DFT results

We ran hybrid DFT (HSE06) on Sr2Cd2SbAsF2 in P4mm (remark: or more) and found that its HSE06-calculated hole mass m$_h$ along the highest-mass direction is 50 m₀.